{"formula": "Fe-Co-Pb compound FeCo₂Pb", "sg": "Fm3̄m", "xc": "vdW-DF2", "calculated band gap [eV]": 0.00}